aniline adsorbed on α-cristobalite SiO2(101) with 4.9 Si-CH3 per nm², coverage 0.61 per nm², intact by RPA@PBEsol//r2SCAN+rVV10 (remark: not checked against measurements) → adsorption energy (negative if bound) -0.38 eV